{"formula": "ScCu2PS2", "sg": "I4/mmm", "xc": "PBE", "atomic volume [Å³/atom]": 18.7}
{"formula": "CoNiCu", "sg": "I4mm", "case": "(110) surface plane, film thickness 5.2 Å", "xc": "PBEsol", "mean nearest-neighbour (NN) spacing [Å]": 2.407, "slab thickness between the outermost nuclei [Å]": 3.509, "shortest interatomic distance [Å]": 2.360}
{"formula": "In2BP2As", "sg": "I-4m2", "xc": "PBEsol", "ΔE_f [eV/atom]": 0.08}
{"formula": "Pb3Sn3S3TeSe2", "sg": "Cm", "xc": "r2SCAN+rVV10", "remark": "doubtful", "harmonic mean of the directional hole effective masses [mₑ]": 0.145}